GW (G₀W₀@HSE06) gives Ga$_{2}$SrP$_{2}$ (space group P6$_{3}$/mmc, No. 194) a calculated minimum vertical band gap of 1.455 eV.